Simulation summary

crystal & space group & system & method & remark & result \\
\hline
[Sr(C$_{4}$H$_{4}$O$_{6}$)(H$_{2}$O)$_{6}$] dissolved in water & - & dodecahedral, singlet, ligand bound by 2 carboxyl O, protonated at alcohol O ×2; ligand, in any protonation state: L-tartrate & B3LYP-D4/C-PCM with no outer waters & - & O-H bond distance (most positive H) 0.970 angstrom; zero-point vibrational energy 611.1 kJ mol⁻¹; coordination number of the Sr center 8 \\
(Na, Al)-codoped ZnO in the rocksalt structure (8.33% and 8.33% of cation sites, respectively) & - & fully relaxed, single Zn$_{40}$Na$_{4}$Al$_{4}$O$_{48}$ SQS & HSE06 on r²SCAN+rVV10 geometries & the same calculation in r2SCAN+rVV10 missed its lab check & energy referenced to the wurtzite polymorph 165.6 meV per formula unit \\
HfO2 & Pca21 & Si on Hf's site next to Ti on Hf's site, charge -3, spin 3/2, about C1 symmetry, nucleus: Hf with 7 O at 2.09 to 2.19 Å, 3.91 Å from the atom with the most spin & DD-PBE0 on HSE06 geometries & hardly checked against measurements for such a metal; a state with opposed spins is lower; the ground state is unsure; the electron may be partly the host's own; the isotropic part lacks core polarization & isotropic component of the ¹⁷⁷Hf hyperfine tensor 3.84 MHz; ¹⁷⁷Hf anisotropic hyperfine parameter b (A∥ = a + 2b) 0.19 MHz \\
bare AlN(10-10) & - & band of the symmetric C-H stretch of CH3 bonded to Al and Si (one mode per cell) at the reacting site after the step SiMe3(NMe2) → SiMe3* + NMe2*, 0.9 nm² cell & r²SCAN+rVV10 & not checked against measurements; the product may have lower forms & IR intensity per cell with the field normal to the surface 3.2 km/mol \\